PBEsol run on MnCdZn2 (I4/mmm) finished: magnetic moment = 0.00 Bohr magnetons per atom
HSE06 run on Mn2AlZn (P4/mmm) finished: magnetic moment = 1.98 Bohr magnetons per atom
SevenNet-l3i5 (machine-learned potential) run on TaRhGa (Pnma) (remark: without LO-TO splitting) finished: highest Γ-point phonon frequency = 270 cm^-1
mTASK run on Li2CdSiS2Se2 (C2) finished: directional harmonic mean hole mass ⟨1/m_h*⟩⁻¹ = 1.592 m_e